We ran hybrid DFT (HSE06) on Sc₂InAlN₄ in Pmm2 and found that its formation energy per atom is -1.22 eV atom⁻¹.
We ran PET-OMat-S (machine-learned potential) on Mg₃La₂YAg₃ in Amm2 and found that its cell volume per atom is 25.5 Å3/atom.
When neutral Ta_Sn in Ta₆CoSn₂ in P31m (cell size N_atoms = 27) is calculated with DFT (LDA), the N(E) within ~0.4 eV of EF is 0.744 states/eV per atom.
We ran r2SCAN+SOC on the (110) Hf₃Ru₂Pd surface in P4/mmm (slab thickness = 9.0 Å) and found that its vacuum work function is 4.27 eV.
We ran DFT (r2SCAN) on Se_Sb in In₂Al₂As₃Sb in P3m1 (1 in every 4 substituted) (remark: doubtful) and found that its energy of substitution is -0.22 eV.
We ran PBEsol+DMFT on Ta3NbW4 in I4mm and found that its largest long-lived d-shell local moment in the paramagnetic state is 0.067 μB, its maximum equal-time d-shell moment is 1.714 μB and its quasiparticle mass enhancement is 1.013.
We ran HSE06+D3(BJ) on a neutral S vacancy (site 2 of 5) in Hf2Zr2TaS10 in P-3m1 (45-atom cell, from the pure elements) (remark: doubtful: it includes the strain energy of another functional's geometry) and found that its E_f is 2.84 eV.
We ran DFT (LDA) on the (001) RuRh₂ surface in I4/mmm (slab thickness = 22.7 Å) and found that its N(E) within ~0.2 eV of EF is 1.073 states/eV per atom.
We ran SCAN on RhPtAl2 in P4/mmm (remark: doubtful: the cell and its end members may not have kept one structure) and found that its mixing enthalpy with respect to Pm-3m RhAl and Pm-3m PtAl is -22.06 meV atom⁻¹.
We ran rVV10 on a neutral Se-on-S antisite (site 1 of 2) in Pb4S3Se in Pmm2 (32-atom cell) and found that its mean outward relaxation of the nearest neighbours around the defect is 0.048 Å and its maximum host-atom displacement is 0.056 Å.
When Pb_Bi in Bi₂Sb₂Te₃ in R-3m (1 in every 8 substituted) is calculated with DFT-PBEsol, the computed E_gap (HOMO-LUMO) is 0.000 eV.
We ran r2SCAN+D3(BJ) on a two-dimensional crystal of Hf₂TaS₄Se₂ in C2/m (number of layers: 3) and found that its computed bandgap energy is 0.00 eV.